DFT results

| compound | space group | system | method | result | experimental value |
|---|---|---|---|---|---|
| Ca2TeF2 | I4/mmm | at 300 K | r2SCAN | κL 4.0 W/m·K; lattice thermal conductivity κl in the absence of isotopic disorder 4.0 W/m·K; lattice contribution to the thermal conductivity with 100 nm grains 3.1 W/m·K; lattice thermal diffusivity 2.0 mm²/s; ρc_v 1.95 MJ/(m³ K); anharmonic phonon line width in % of frequency (heat-capacity-weighted average) 2.5 | - |
| ilmenite-type CaSnO3 | - | at T = 600 K | r2SCAN | κL 5.9 W/m·K; lattice thermal conductivity κl in the absence of isotopic disorder 5.9 W/m·K; lattice contribution to the thermal conductivity with 100 nm grains 4.1 W/m·K; lattice thermal diffusivity 2.0 mm²/s; ρc_v 2.89 MJ/(m³ K); anharmonic phonon line width in % of frequency (heat-capacity-weighted average) 3.3 | - |
| perovskite TmVO3 | - | at T = 600 K | r²SCAN+U | κL 3.1 W/m·K; lattice thermal conductivity κl in the absence of isotopic disorder 3.1 W/m·K; lattice contribution to the thermal conductivity with 100 nm grains 2.5 W/m·K; lattice thermal diffusivity 0.88 mm²/s; ρc_v 3.55 MJ/(m³ K); anharmonic phonon line width in % of frequency (heat-capacity-weighted average) 4.4 | - |
| CaBi2O6 | P42/mnm, no. 136 | at T = 600 K | r2SCAN | κL 4.0 W/m·K; lattice thermal conductivity κl in the absence of isotopic disorder 4.0 W/m·K; lattice contribution to the thermal conductivity with 100 nm grains 3.0 W/m·K; lattice thermal diffusivity 1.4 mm²/s; ρc_v 2.76 MJ/(m³ K); anharmonic phonon line width in % of frequency (heat-capacity-weighted average) 4.7 | - |
| Mg2Ga2Se5 | P-3m1, no. 164 | at T = 600 K | r²SCAN+rVV10 | κL 2.5 W/m·K; lattice thermal conductivity κl in the absence of isotopic disorder 2.6 W/m·K; lattice contribution to the thermal conductivity with 100 nm grains 2.0 W/m·K; lattice thermal diffusivity 1.4 mm²/s; ρc_v 1.76 MJ/(m³ K); anharmonic phonon line width in % of frequency (heat-capacity-weighted average) 4.9 | - |
| Ba3BP3O12 | Ibca, no. 73 | at T = 300 K | r2SCAN | κL 0.87 W/m·K; lattice thermal conductivity κl in the absence of isotopic disorder 0.88 W/m·K; lattice contribution to the thermal conductivity with 100 nm grains 0.82 W/m·K; lattice thermal diffusivity 0.48 mm²/s; ρc_v 1.82 MJ/(m³ K); anharmonic phonon line width in % of frequency (heat-capacity-weighted average) 4.5 | - |
| Mg4Te3S | Pmm2, no. 25 | at T = 300 K | r²SCAN+rVV10 | κL 7.9 W/m·K; lattice thermal conductivity κl in the absence of isotopic disorder 8.2 W/m·K; lattice contribution to the thermal conductivity with 100 nm grains 4.0 W/m·K; lattice thermal diffusivity 6.2 mm²/s; ρc_v 1.27 MJ/(m³ K); anharmonic phonon line width in % of frequency (heat-capacity-weighted average) 0.86 | - |
| NiTeO4 | P21/c, no. 14 | at T = 600 K | r²SCAN+U | κL 8.9 W/m·K; lattice thermal conductivity κl in the absence of isotopic disorder 9.0 W/m·K; lattice contribution to the thermal conductivity with 100 nm grains 6.6 W/m·K; lattice thermal diffusivity 2.6 mm²/s; ρc_v 3.44 MJ/(m³ K); anharmonic phonon line width in % of frequency (heat-capacity-weighted average) 2.1 | - |
| NaHoS2 | R-3m, no. 166 | at T = 600 K | r2SCAN | κL 2.0 W/m·K; lattice thermal conductivity κl in the absence of isotopic disorder 2.0 W/m·K; lattice contribution to the thermal conductivity with 100 nm grains 1.6 W/m·K; lattice thermal diffusivity 1.1 mm²/s; ρc_v 1.82 MJ/(m³ K); anharmonic phonon line width in % of frequency (heat-capacity-weighted average) 5.0 | - |
| Zn2Ga2O5 | R3m | at 600 K | r2SCAN | κL 4.9 W/m·K; lattice thermal conductivity κl in the absence of isotopic disorder 5.0 W/m·K; lattice contribution to the thermal conductivity with 100 nm grains 4.0 W/m·K; lattice thermal diffusivity 1.4 mm²/s; ρc_v 3.53 MJ/(m³ K); anharmonic phonon line width in % of frequency (heat-capacity-weighted average) 6.7 | - |
| Tb4N2Se3 | C2/m, no. 12 | at T = 600 K | r2SCAN | κL 2.4 W/m·K; lattice thermal conductivity κl in the absence of isotopic disorder 2.4 W/m·K; lattice contribution to the thermal conductivity with 100 nm grains 1.8 W/m·K; lattice thermal diffusivity 1.4 mm²/s; ρc_v 1.73 MJ/(m³ K); anharmonic phonon line width in % of frequency (heat-capacity-weighted average) 2.3 | - |
| ScIn(AsO4)2 | I-4m2, no. 119 | at T = 300 K | r2SCAN | lattice thermal conductivity κL in the a direction 6.3 W/m·K; phonon thermal conductivity along b 6.3 W/m·K; LTC along the c-axis 7.4 W/m·K | - |
| V2O3 | P-1, no. 2 | at T = 600 K | r²SCAN+U | lattice thermal conductivity κL in the a direction 8.3 W/m·K; phonon thermal conductivity along b 6.6 W/m·K; LTC along the c-axis 5.9 W/m·K | - |
| AgGaS2 | Pna21, no. 33 | at T = 300 K | r2SCAN | κL 0.97 W/m·K; lattice thermal conductivity κl in the absence of isotopic disorder 0.98 W/m·K; lattice contribution to the thermal conductivity with 100 nm grains 0.70 W/m·K; lattice thermal diffusivity 0.55 mm²/s; ρc_v 1.75 MJ/(m³ K); anharmonic phonon line width in % of frequency (heat-capacity-weighted average) 3.6 | AgGaS2 (chalcopyrite, I-42d): thermal conductivity 0.015 W/(cm K) |
| KBiTe2 | R-3m, no. 166 | at T = 300 K | r²SCAN+rVV10 | κL 1.7 W/m·K; lattice thermal conductivity κl in the absence of isotopic disorder 1.7 W/m·K; lattice contribution to the thermal conductivity with 100 nm grains 1.4 W/m·K; lattice thermal diffusivity 1.5 mm²/s; ρc_v 1.12 MJ/(m³ K); anharmonic phonon line width in % of frequency (heat-capacity-weighted average) 3.0 | - |
| LaHfSbO6 | P-31c | at 300 K | r2SCAN | lattice thermal conductivity κL in the a direction 6.3 W/m·K; phonon thermal conductivity along b 6.3 W/m·K; LTC along the c-axis 4.5 W/m·K | - |
| Mg2Cr3VS8 | R-3m | at 300 K | r2SCAN | κL 6.6 W/m·K; lattice thermal conductivity κl in the absence of isotopic disorder 6.6 W/m·K; lattice contribution to the thermal conductivity with 100 nm grains 3.5 W/m·K; lattice thermal diffusivity 3.4 mm²/s; ρc_v 1.92 MJ/(m³ K); anharmonic phonon line width in % of frequency (heat-capacity-weighted average) 1.2 | - |
| Y6PdBr10 | P-1, no. 2 | at T = 300 K | r²SCAN+rVV10 | lattice thermal conductivity κL in the a direction 1.1 W/m·K; phonon thermal conductivity along b 0.91 W/m·K; LTC along the c-axis 0.83 W/m·K | - |
| Cs2HfGe3O9 | P63/m, no. 176 | at T = 300 K | r2SCAN | κL 1.3 W/m·K; lattice thermal conductivity κl in the absence of isotopic disorder 1.3 W/m·K; lattice contribution to the thermal conductivity with 100 nm grains 1.1 W/m·K; lattice thermal diffusivity 0.68 mm²/s; ρc_v 1.91 MJ/(m³ K); anharmonic phonon line width in % of frequency (heat-capacity-weighted average) 3.9 | - |
| Sc2S3 | C2/m, no. 12 | at T = 300 K | r2SCAN | κL 5.3 W/m·K; lattice thermal conductivity κl in the absence of isotopic disorder 5.3 W/m·K; lattice contribution to the thermal conductivity with 100 nm grains 3.6 W/m·K; lattice thermal diffusivity 3.0 mm²/s; ρc_v 1.74 MJ/(m³ K); anharmonic phonon line width in % of frequency (heat-capacity-weighted average) 1.4 | - |
| LaCuSe2 | P21/c, no. 14 | at T = 300 K | r²SCAN+rVV10 | lattice thermal conductivity κL in the a direction 0.69 W/m·K; phonon thermal conductivity along b 0.53 W/m·K; LTC along the c-axis 1.3 W/m·K | - |
| Ba2ScIrO6 | Fm-3m, no. 225 | at T = 600 K | r2SCAN | κL 4.2 W/m·K; lattice thermal conductivity κl in the absence of isotopic disorder 4.3 W/m·K; lattice contribution to the thermal conductivity with 100 nm grains 3.2 W/m·K; lattice thermal diffusivity 1.5 mm²/s; ρc_v 2.90 MJ/(m³ K); anharmonic phonon line width in % of frequency (heat-capacity-weighted average) 4.1 | - |
| ScWF6 | R-3, no. 148 | at T = 300 K | r²SCAN+U | κL 4.2 W/m·K; lattice thermal conductivity κl in the absence of isotopic disorder 4.2 W/m·K; lattice contribution to the thermal conductivity with 100 nm grains 3.5 W/m·K; lattice thermal diffusivity 1.8 mm²/s; ρc_v 2.32 MJ/(m³ K); anharmonic phonon line width in % of frequency (heat-capacity-weighted average) 4.0 | - |
| InS | Pnnm, no. 58 | at T = 300 K | r2SCAN | κL 6.4 W/m·K; lattice thermal conductivity κl in the absence of isotopic disorder 6.4 W/m·K; lattice contribution to the thermal conductivity with 100 nm grains 3.3 W/m·K; lattice thermal diffusivity 4.1 mm²/s; ρc_v 1.55 MJ/(m³ K); anharmonic phonon line width in % of frequency (heat-capacity-weighted average) 1.7 | - |